Computed values

When O vacancy near the amorphous SiO2/amorphous InGaZnO4 interface (5.9 Å into the amorphous SiO2 from interface 2, total charge 0, reaction: Si-Si + H2O → Si-OH + H-Si) is calculated with HSE06 + transition-state theory with a kT/h prefactor (remark: one path at one site in one model; not checked against measurements), the log10 of the zero-point-corrected forward rate per second (at 125 °C) is -10.1, the log10 of the zero-point-corrected forward rate per second (at 400 °C) is -0.4, the log10 of the zero-point-corrected reverse rate per second (at 125 °C) is -9.0 and the log10 of the zero-point-corrected reverse rate per second (at 400 °C) is 0.2.
We ran GGA-PBEsol on a (110) superlattice of rutile TiO2 and ZrO2 (1 and 3 cation planes in turn, stress-free, space group Pm, the ideal rutile cell's axes a ≤ b) (remark: the same calculation in PBEsol on the r2SCAN+rVV10 structure missed its lab check) and found that its optical permittivity along a is 5.21, its optical permittivity along b is 5.21 and its optical permittivity along c is 5.75.
When atomic O on the Al/Rh-terminated RhAl(110) surface (the most weakly bound atom of an adsorbed layer of 10.6 O atoms/nm² (8 per cell), with the others left on the surface, most stable site) is calculated with rev-vdW-DF2 (remark: the layer reconstructs the surface, and other reconstructions may be lower), the largest displacement of a host atom (in the cell, from all its O atoms together) is 1.41 Å and the strain energy of the host lattice (in the cell, from all its O atoms together) is 9.08 eV.
When a substitutional molybdenum impurity at the hafnium site (MoHf) in orthorhombic HfO2 in Pca2_1, orthorhombic is calculated with HSE, the distance from the Mo atom to its nearest neighbour, O (charge +2) is 1.77 Å, the displacement of the Mo atom from the lattice site (charge +2) is 0.03 Å, the distance from the Mo atom to its nearest neighbour, O (charge +1) is 1.90 Å, the displacement of the Mo atom from the lattice site (charge +1) is 0.04 Å, the distance from the Mo atom to its nearest neighbour, O (charge 0) is 2.03 Å and the displacement of the Mo atom from the lattice site (charge 0) is 0.05 Å.
When the reaction POF3* → PF2O* + F* on Mo(110) is calculated with r2SCAN+rVV10//rev-vdW-DF2 (remark: the same calculation in rev-vdW-DF2 missed its lab check), the activation barrier from the adsorbed reactant is 0.01 eV and the energy of the transition state relative to the gas-phase reactant is -1.88 eV.
We ran transition-state theory on ωB97M-V//r2SCAN+rVV10 on the reaction O-Ru(C5H5)* + H2O → O-Ru(OH)* + CpH (co-reactant's ligand exchange; following O-H* + RuCp2 → O-Ru(C5H5)* + CpH; the grafted Ru is bonded to one O and one OH of the surface) on α-cristobalite SiO2(101) with 4.9 single Si-OH groups per nm² (A = 1.63 nm² per surface cell) (remark: r2SCAN+rVV10 missed its lab check on barriers; a lower path may exist; a spin crossing wasn't calculated; the products lie above the transition state) and found that its log10 of the rate constant of crossing the barrier in s⁻¹ (from the adsorbed state, 400 °C) is -0.7.
We ran r2SCAN+rVV10 on the removal of one surface atom as TiBr4(g) on clean rutile TiO2(110) surface after O → 2 Br exchange at 2.6 O sites per nm² (surface area of 1.15 nm² per cell) (remark: not checked against measurements; a rebuilt layer, which a real surface needn't reach; an upper bound; sensitive to the slab's thickness) and found that its removal energy (at the easiest site found, with any ligands taken from the surface) is 4.20 eV.
We ran rev-vdW-DF2 on ZrCp(NMe2)3 adsorbed on bare Ti(0001) (coverage 0.84 per nm², reacted: split into ZrC9H15N2 (on Ti), 4 × H (on Ti) and C2H4N (on Ti), 1 Zr-N and 4 C-H bonds opened) (remark: the same calculation in r2SCAN+rVV10 missed its lab check; the program warned about an electronic state; other products may be lower) and found that its reactive adsorption energy from the gas (negative if exothermic) is -9.52 eV.
We ran r2SCAN+rVV10 on the etch step (*Si)(*SiH)2SiH + HBr(g) → (*Si)(*SiH)SiHBr + *SiH2 (HBr breaking the Si-Si chain bond) on H-terminated Si(110) (one H per surface Si atom) (simulation cell of 1.25 nm²) and found that its length of the new Si-Br bond in the product is 2.26 Å and its length of the new Si-H bond in the product is 1.49 Å.
We ran HSE on N occupying the oxygen site in amorphous 1:1:4 In-Ga-Zn oxide (in place of an O atom that was bonded to Ga at 1.85 and 1.85 Å and Zn at 1.92 Å, Fermi level at the bottom of the conduction band, with 1/2 N2 and 1/2 O2 as references) (remark: a learned potential made the glass; not checked against measurements, and a related check on crystals missed; a single hole may be bound too weakly; one site in one model) and found that its formation energy (charge 0) is 4.49 eV.
When gaseous Ru(chd)(CO) (name: carbonyl(1,3-cyclohexadiene)ruthenium) is calculated with ωB97X-D3(BJ), the shortest Ru-C distance (center to ligand) is 1.873 Å, the longest Ru-C distance (center to ligand) is 2.152 Å and the C-Ru-chd angle is 124 degrees.
When amorphous gallium zinc oxide (1:1 Ga:Zn) with one O replaced by F (in place of an O atom that was bonded to Ga at 1.84 and 1.89 Å and Zn at 1.91 Å, Fermi level at the bottom of the conduction band, with 1/2 F2 and 1/2 O2 as references) is calculated with r²SCAN (remark: a learned potential made the glass; not checked against measurements; one site in one model; includes a lasting rearrangement of the glass), the formation energy (charge +1) is -0.26 eV and the formation energy (charge -1) is 0.38 eV.
When interstitial hydrogen near the interface of a HfO2/SiO2 stack on Si0.75Ge0.25(001) strained to the Si lattice (1.6 Å into the amorphous SiO2 from interface 4, the lower (001) face of Si0.75Ge0.25 against SiO2, bonded to 1 O at charge +1, bonded to 1 Si at charge -1) is calculated with HISS (remark: one site in one model; shallow levels aren't counted; probably a metastable form), the stable charge with the Fermi level at the VBM of Si0.75Ge0.25 is 1 e and the stable charge with the Fermi level at the CBM of Si0.75Ge0.25 is -1 e.
When the reaction MoO2Cl2 → MoO2Cl2* (between the inhibitors) at a full inhibitor layer of trimethoxy(propyl)silane (bound by Si(nPr)(OMe)3 → SiC6H15O3* + ½ H2; 1.9 per nm²) on clean Ru(0001) (in-plane cell area 1.57 nm², pressure of the gas 10 Pa) is calculated with transition-state theory on optB88-vdW//r2SCAN+rVV10 (remark: not checked against measurements; from a constrained structure, not a true saddle; the adsorbed precursor is ionized, so this holds only at about one per cell; the inhibitors move aside, over an unknown barrier; the product can fall back, so it assumes a further step that takes 1 s; the top may be a constrained point on the way into the layer; with estimated vibrations), the log10 of the net rate per site in s⁻¹, ignoring competing reactions (250 °C) is 1.3, the log10 of the net rate per site in s⁻¹, ignoring competing reactions (400 °C) is -1.9 and the log10 of the net rate per site in s⁻¹, ignoring competing reactions (550 °C) is -4.0.
We ran ωB97X-D3(BJ) on gaseous RuH(SiHCl2)(PhEt) (PhEt: ethylbenzene) and found that its dipole moment is 4.24 D.
We ran PBEsol + non-self-consistent spin-orbit coupling on rescaled r2SCAN geometries on a freestanding 1.09-nm-thick (110)-oriented thin film of cubic Ir in Fm-3m, cubic (slab of 8 atomic layers, ordered O adlayer (9.5 atoms/nm²) on the top surface, 300 K, transport along [1-10]) (remark: not checked against measurements) and found that its ballistic conductance per width (Fermi level shifted by -0.2 eV) is 16.2 G₀/nm, its ballistic conductance per width (Fermi level shifted by -0.1 eV) is 17.4 G₀/nm, its ballistic conductance per width (Fermi level shifted by +0.1 eV) is 17.4 G₀/nm and its ballistic conductance per width (Fermi level shifted by +0.2 eV) is 17.1 G₀/nm.